## reaction Zr(N(CH3)2)(Cp)* → Zr(Cp)* + N(CH3)2* on Si-terminated ZrSi2(021) (axes c < a < b)
rev-vdW-DF2 results
Zr-N distance in the transition state (breaking bond): 2.88 Å
magnitude of the transition state's imaginary frequency (rigid slab): 45 cm-1
net Bader charge on the adsorbate in the transition state: 0.28 e
zero-point correction to the forward barrier: -0.01 eV